DFT results

Q: What does r2SCAN+rVV10 give for the LaSF(001) (P4/nmm)/Li<sub>3</sub>TaO<sub>4</sub>(010) (C2/c) interface?
A: The work of interfacial separation is 0.537 J/m2, the d<sub>min</sub> (film–substrate) is 2.25 angstrom and the interface dipole Δ is 0.544 eV.

Q: What does r2SCAN+rVV10 give for LiYF<sub>4</sub>(101) covered by Ce(001)?
A: The interfacial separation is 1.93 angstrom.

Q: What does r2SCAN+rVV10 give for the FeBO<sub>3</sub>(0001) (R-3c)/BN(0001) (P6<sub>3</sub>/mmc) interface?
A: The work of interfacial separation is 0.288 J/m2, the d<sub>min</sub> (film–substrate) is 2.90 angstrom and the interface dipole Δ is 0.338 eV.

Q: What does r2SCAN+rVV10 with HSE06 band edges give for the YScO<sub>3</sub>(100) (Pnma)/Cu<sub>3</sub>VSe<sub>4</sub>(110) (P-43m) heterointerface?
A: The valence band lineup (YScO<sub>3</sub> measured from Cu<sub>3</sub>VSe<sub>4</sub>) is -2.08 eV and the conduction band lineup (YScO<sub>3</sub> measured from Cu<sub>3</sub>VSe<sub>4</sub>) is 2.53 eV.

Task: estimate the r2SCAN+rVV10 result for the Hf<sub>3</sub>Te<sub>2</sub>(001) (I4/mmm)/Ru(10-11) (P6<sub>3</sub>/mmc) interface.
Answer: work of interfacial separation 1.70 J/m2, d<sub>min</sub> (film–substrate) 2.56 angstrom and ΔΦ (Hf<sub>3</sub>Te<sub>2</sub> relative to Ru) -0.948 eV

Q: What does r2SCAN+rVV10 give for Al(100)/1L-HfS<sub>2</sub>?
A: The unrelaxed work of separation W<sub>sep</sub> is 0.407 J/m2, the interfacial spacing is 2.96 angstrom, the WF of the contact is 4.38 eV and the vacuum level shift on adding the 2D layer is 0.755 eV.

Q: What does r2SCAN+rVV10 with HSE06 band edges give for the GdTaO<sub>4</sub>(001) (P2/c)/MgSiN<sub>2</sub>(010) (Pna2<sub>1</sub>) heterointerface (remark: 4f levels left out)?
A: The valence band lineup (GdTaO<sub>4</sub> measured from MgSiN<sub>2</sub>) is -0.751 eV and the conduction band lineup (GdTaO<sub>4</sub> measured from MgSiN<sub>2</sub>) is -0.737 eV.

Q: What does r2SCAN+rVV10 with HSE06 band edges give for the Ga<sub>2</sub>AsP(100) (P-4m2) [zincblende (110)]/Cu<sub>3</sub>TaSe<sub>4</sub>(110) (P-43m) heterointerface?
A: The valence band lineup (Ga<sub>2</sub>AsP measured from Cu<sub>3</sub>TaSe<sub>4</sub>) is 0.183 eV and the conduction band lineup (Ga<sub>2</sub>AsP measured from Cu<sub>3</sub>TaSe<sub>4</sub>) is -0.452 eV.